When interstitial H in amorphous In-Hf-Zn oxide (In:Hf:Zn = 3:1:2) (145-atom sample no. 3) is calculated with r2SCAN + transition-state theory (remark: a learned potential made the glass; the activation energy is too high, to judge by measurements on In-Ga-Zn oxides), the log10 of the defect's diffusivity in cm²/s (charge +1, at 100 °C) is -17.9, the log10 of the defect's diffusivity in cm²/s (charge +1, at 200 °C) is -14.5, the log10 of the defect's diffusivity in cm²/s (charge +1, at 300 °C) is -12.3 and the log10 of the defect's diffusivity in cm²/s (charge +1, at 400 °C) is -10.8.
We ran DD-PBE0 + transition-state theory with r2SCAN prefactors on H_i in a-In-Ga-O (In:Ga = 2:1) (number of atoms: 180, sample index: 3) (remark: a learned potential made the glass; the activation energy is too high, to judge by measurements) and found that its log10 of the defect's diffusivity in cm²/s (charge +1, at 100 °C) is -18.8, its log10 of the defect's diffusivity in cm²/s (charge +1, at 200 °C) is -15.1, its log10 of the defect's diffusivity in cm²/s (charge +1, at 300 °C) is -12.7 and its log10 of the defect's diffusivity in cm²/s (charge +1, at 400 °C) is -11.0.